{"formula": "otherwise H-passivated Si(001)-2×1 surface", "case": "reaction Si2H6(g) → SiH3* + SiH3* (dissociative adsorption) at neighbouring atoms of two dimers in one row (bare Si and bare Si), 2.36 nm² surface cell", "xc": "transition-state theory on rev-vdW-DF2//r2SCAN+rVV10", "remark": "r2SCAN+rVV10 missed its lab check on barriers", "log10 of the rate of crossing the barrier in s⁻¹ (from the gas at 1 Torr, per free site, 400 °C)": 3.5, "log10 of the rate of crossing the barrier in s⁻¹ (from the gas at 1 Torr, per free site, 600 °C)": 3.2, "log10 of the rate of crossing the barrier in s⁻¹ (from the gas at 1 Torr, per free site, 800 °C)": 3.1, "log10 of the rate of crossing the barrier in s⁻¹ (from the gas at 1 Torr, per free site, 1000 °C)": 3.0, "log10 of the rate constant of crossing the barrier in s⁻¹ (from the adsorbed state, 400 °C)": 10.6, "log10 of the rate constant of crossing the barrier in s⁻¹ (from the adsorbed state, 600 °C)": 10.9}
{"formula": "α-cristobalite SiO2(101) with 4.9 F per nm²", "case": "etch step (*O)3SiF + COF2(g) → (*O)2SiF2 + *OCOF (COF2 breaking the Si-O back bond), 1.63 nm² cell", "xc": "transition-state theory on HSE06-D3(BJ)//r2SCAN+rVV10 with a CCSD(T) cluster correction", "remark": "r2SCAN+rVV10 missed its lab check on barriers", "log10 of the rate of crossing the barrier in s⁻¹ (from the gas at 1 Torr, per free site, 25 °C)": -33.2, "log10 of the rate of crossing the barrier in s⁻¹ (from the gas at 1 Torr, per free site, 250 °C)": -18.6, "log10 of the rate of crossing the barrier in s⁻¹ (from the gas at 1 Torr, per free site, 600 °C)": -10.7, "log10 of the rate constant of crossing the barrier in s⁻¹ (from the adsorbed state, 25 °C)": -26.3, "log10 of the rate constant of crossing the barrier in s⁻¹ (from the adsorbed state, 250 °C)": -10.5, "log10 of the rate constant of crossing the barrier in s⁻¹ (from the adsorbed state, 600 °C)": -2.0}
{"formula": "chlorine-passivated germanium (110) surface", "case": "reaction SiH4(g) + Cl* → H* + SiH3Cl(g) (exchange with a surface group; the two bonds swap partners) at a surface Ge atom, 1.36 nm² surface cell", "xc": "transition-state theory on ωB97M-V//r2SCAN+rVV10", "remark": "not checked against measurements; includes the strain of a crowded layer", "log10 of the rate of crossing the barrier in s⁻¹ (from the gas at 1 Torr, per free site, 300 °C)": -13.8, "log10 of the rate of crossing the barrier in s⁻¹ (from the gas at 1 Torr, per free site, 400 °C)": -11.4, "log10 of the rate of crossing the barrier in s⁻¹ (from the gas at 1 Torr, per free site, 500 °C)": -9.5, "log10 of the rate constant of crossing the barrier in s⁻¹ (from the adsorbed state, 300 °C)": -7.2, "log10 of the rate constant of crossing the barrier in s⁻¹ (from the adsorbed state, 400 °C)": -4.7}
{"formula": "Cl-covered Si(001)-2×1", "case": "reaction Ge2H6(g) + Cl* → GeH3* + GeH3Cl(g) (exchange with a surface group; the two bonds swap partners) at a surface Ge atom next to Si, 2.36 nm² cell", "xc": "transition-state theory on RPBE//r2SCAN+rVV10", "remark": "not checked against measurements; a lower path may exist", "log10 of the rate of crossing the barrier in s⁻¹ (from the gas at 1 Torr, per free site, 400 °C)": -21.8, "log10 of the rate of crossing the barrier in s⁻¹ (from the gas at 1 Torr, per free site, 600 °C)": -16.5, "log10 of the rate of crossing the barrier in s⁻¹ (from the gas at 1 Torr, per free site, 800 °C)": -13.1, "log10 of the rate of crossing the barrier in s⁻¹ (from the gas at 1 Torr, per free site, 1000 °C)": -10.7}